B1 Nb1 O4 (I41/amd) by r²SCAN+rVV10 → theoretical density 5.25 g/cm³, E_compound − E_competing phases -68 meV per atom, cohesion energy 6.90 eV per atom; vs experimental value: density 5.27 g/cm³ (zircon type, X-ray density)
Nb32CN39 (I4/m), no spin by r2SCAN meta-GGA → theoretical density 7.21 g/cm³, cohesion energy 6.77 eV per atom, total density of states (TDOS) at EF 0.159 per eV per atom
As2 O2 Sr2 Zn3 (I4/mmm) by r²SCAN+rVV10 → theoretical density 5.91 g/cm³, E_compound − E_competing phases -12 meV per atom, cohesion energy 3.83 eV per atom
RbPt5Ge2 (P4/mmm) by DFT (PBEsol) → theoretical density 12.02 g/cm³, E_compound − E_competing phases 163 meV per atom, total density of states (TDOS) at EF 0.77 per eV per atom
K2 N2 O5 (Ima2) by r2SCAN meta-GGA → theoretical density 2.24 g/cm³, E_compound − E_competing phases 30 meV per atom, cohesion energy 3.83 eV per atom
As4 Be1 Ge2 Zn1 (I-4) by r2SCAN meta-GGA → theoretical density 5.10 g/cm³, E_compound − E_competing phases 9 meV per atom, cohesion energy 3.29 eV per atom
PrCd2Sn (P4/mmm) by r²SCAN+rVV10 → theoretical density 8.03 g/cm³, E_compound − E_competing phases 29 meV per atom, total density of states (TDOS) at EF 0.32 per eV per atom
TiV3N4 (titanium vanadium nitride) (Pm-3m), spin-restricted by r2SCAN meta-GGA → theoretical density 6.03 g/cm³, cohesion energy 6.08 eV per atom, total density of states (TDOS) at EF 0.724 per eV per atom